Computed values

[HISS] Pt₄In in Imma, (001)-oriented surface, slab thickness = 20.8 Å (remark: doubtful: it includes the strain energy of another functional's geometry): γ_surf = 1.66 J/m²
[DFT (PBEsol)] Mg₂Ag₃In in P3̄m1, (101̄0)-oriented surface, slab thickness = 4.1 Å: γ_surf = 1.00 J/m²
[DFT (r2SCAN)] HfTa3C2As2 in P3m1, (11-20) surface, 6.6 Å film: γ_surf = 2.42 J/m²
[MACE-MPA-0 (machine-learned potential)] PtGaGe in F4̄3m, (110)-oriented surface, slab thickness = 8.4 Å: γ_surf = 0.83 J/m²
[vdW-DF3-opt2] WPd₁₂ in Im3̄, (001)-oriented surface, slab thickness = 11.0 Å (remark: doubtful: it includes the strain energy of another functional's geometry): γ_surf = 2.05 J/m²
[DFT (r2SCAN)] MgBe₂Te₃ in Cc, (010)-oriented surface, slab thickness = 18.9 Å: γ_surf = 0.40 J/m²
[DFT (LDA)] Ti5Sb3 in I4/mcm, (101) surface, 7.2 Å film (remark: doubtful: it includes the strain energy of another functional's geometry): γ_surf = 1.34 J/m²
[DFT (PBEsol)] MoCoGe₄ in Pmc2₁, (010)-oriented surface, slab thickness = 16.1 Å (remark: doubtful: the cells may differ in a second way, such as a distortion that only some of them made, so their differences needn't come from the stated change): γ_surf = 2.05 J/m²
[DFT (PBEsol)] Nb5Pt4Cu in P4/mmm, (110) surface, 5.9 Å film: γ_surf = 2.54 J/m²
[WC] AlB2-type ZrB2 in P6/mmm, (10-11) surface, 12.9 Å film (remark: doubtful: it includes the strain energy of another functional's geometry): γ_surf = 3.12 J/m²
[DFT (LDA)] Sr₂Zr₃O₈ in C2/m, (110)-oriented surface, slab thickness = 16.9 Å (remark: doubtful: it includes the strain energy of another functional's geometry): γ_surf = 1.23 J/m²
[DFT (r2SCAN)] CoPt2 in I41/amd, (110) surface, 5.4 Å film: γ_surf = 2.06 J/m²
[hybrid DFT (HSE06)] Na₄CdAs₂ in R3̄m, (112̄0)-oriented surface, slab thickness = 10.2 Å: γ_surf = 0.35 J/m²
[BLYP] Ca3Al2Ge4 in C2/m, (110) surface, 7.7 Å film (remark: doubtful: it includes the strain energy of another functional's geometry): γ_surf = 0.58 J/m²
[r2SCAN+SOC] Ca₂Pt₂Sn in Immm, (100)-oriented surface, slab thickness = 8.9 Å (remark: doubtful: it includes the strain energy of another functional's geometry): γ_surf = 1.03 J/m²
[rVV10] Ru₂GeSn in P4/mmm, (110)-oriented surface, slab thickness = 8.7 Å (remark: doubtful: it includes the strain energy of another functional's geometry): γ_surf = 1.14 J/m²
[r2SCAN+rVV10] MgCdS₂ in Pmc2₁, (110)-oriented surface, slab thickness = 14.1 Å: γ_surf = 0.63 J/m²
[MACE-MPA-0 (machine-learned potential)] Ni₂AuCuSn₄ in P3̄m1, (101̄0)-oriented surface, slab thickness = 10.5 Å: γ_surf = 0.75 J/m²
[SevenNet-l3i5 (machine-learned potential)] CsCl-type HfRu, (110)-oriented surface, slab thickness = 18.1 Å: γ_surf = 1.74 J/m²
[DFT (r2SCAN)] K₂NaSbO₄ in I4̄, (100)-oriented surface, slab thickness = 12.2 Å (remark: doubtful: it includes the strain energy of another functional's geometry): γ_surf = 0.34 J/m²
[HSEsol] Ba2Sr4Bi3O2 in I4/mmm, (100) surface, 7.6 Å film (remark: doubtful: it includes the strain energy of another functional's geometry): γ_surf = 0.66 J/m²
[GAM] TiWNi2Si2 in P21/m, (010) surface, 7.2 Å film (remark: doubtful: it includes the strain energy of another functional's geometry): γ_surf = 3.30 J/m²
[DFT (r2SCAN)] RuCoCuAl in F4̄3m, (110)-oriented surface, slab thickness = 8.2 Å (remark: doubtful: it includes the strain energy of another functional's geometry): γ_surf = 1.76 J/m²
[DFT (PBEsol)] Cs2RbFeF6 in Fm-3m, (110) surface, 6.5 Å film: γ_surf = 0.25 J/m²
[DFT (r2SCAN)] Na₂ZrTeO₆ in R3̄, (112̄0)-oriented surface, slab thickness = 8.3 Å: γ_surf = 1.45 J/m²
[vdW-DF3-opt2] Y₃AuZn₂ in P3̄m1, (112̄0)-oriented surface, slab thickness = 12.5 Å (remark: doubtful: it includes the strain energy of another functional's geometry): γ_surf = 1.19 J/m²
[hybrid DFT (HSE06)] PtIn₂ in Fm3̄m, (311)-oriented surface, slab thickness = 3.8 Å (remark: doubtful: it includes the strain energy of another functional's geometry): γ_surf = 1.08 J/m²
[WC] RuPt2 in I4/mmm, (001) surface, 5.8 Å film (remark: doubtful: it includes the strain energy of another functional's geometry): γ_surf = 1.95 J/m²
[hybrid DFT (HSE06)] LaRu₂AlO₆ in Pmn2₁, (110)-oriented surface, slab thickness = 8.9 Å (remark: doubtful: it includes the strain energy of another functional's geometry): γ_surf = 0.99 J/m²
[DFT (PBEsol)] Cu₂CdIn₂Se₅ in Cm, (010)-oriented surface, slab thickness = 4.1 Å: γ_surf = 0.35 J/m²
[SevenNet-0 (machine-learned potential)] MnSb₂ in Pa3̄, (001)-oriented surface, slab thickness = 12.9 Å: γ_surf = 0.39 J/m²
[DFT (LDA)] Zr2FeIn in P4/mmm, (110) surface, 6.7 Å film (remark: doubtful: it includes the strain energy of another functional's geometry): γ_surf = 1.74 J/m²